DFT results

ordered Li<sub>2</sub>Se<sub>0.5</sub>S<sub>0.5</sub> in P4/mmm by DFT (PBEsol) => calculated energy band gap 2.80 eV